sodium lanthanum telluride (NaLaTe2) (R-3m) by r2SCAN+rVV10 -> net magnetic moment 0.0 μB per atom
ReAlSi (Fdd2) by r²SCAN -> net magnetic moment 0.0 μB per atom